First-principles data

Formula & System & Theory & Remark & ΔV (top vacuum − bottom vacuum) [mV] & out-of-plane rigid-layer mode frequency [1/cm] \\
\hline
BP on MoSSe in AbA Ca stacking, MoSSe ordered Se-Mo-S from the bottom & sites lettered from the bottom, anions in capitals, strained to a common lattice & rev-vdW-DF2 & not checked against measurements & -508.8 & 52.9 \\